rev-vdW-DF2 run on F2Ga5O8Tl [#12] finished: net moment = 0.0 μB/atom
r2SCAN+U run on Al2NiO6Si [#146], (01-15) slab finished: surface energy = 1.7 J/m2
DFT (r2SCAN) run on Ag [Im-3m], (001) surface finished: work function = 4.0 eV; vs measured: Ag (fcc, Fm-3m): work function = 4.64 eV (single crystal, (001) face)
DFT (r2SCAN) run on GdMg11NO35Si12 [#6] finished: volume = 8 Å³/atom
HSEsol run on O3W [#122] finished: computed band gap = 4.2 eV; vs measured: O3W (phase not stated): band gap = 2.7 eV (indirect, approximate)
r2SCAN+rVV10 run on BaLa11 [#164] finished: volume = 39 Å³/atom
DFT (r2SCAN) run on NbO4Y [#13] finished: energy of formation = -3.5 eV/atom
DFT (r2SCAN) run on Be4Si2Zr3 [#164] finished: shear modulus = 98 GPa, Young's modulus = 237 GPa
DFT (r2SCAN) run on Al2N4SnZn [#7] finished: energy of formation = -0.9 eV/atom
DFT (r2SCAN) run on FNSr2 [#166] finished: energy of formation = -2.1 eV/atom
DFT (r2SCAN) run on CoO6Pb2Ta [#225] finished: computed least direct gap = 1.66 eV
DFT (r2SCAN) run on As2Pt2Sr [#139] finished: density = 10.13 g/cm³, energy above competing phases = 178 meV/atom, cohesive energy = 4.52 eV/atom, states at Fermi level = 0.39 per eV per atom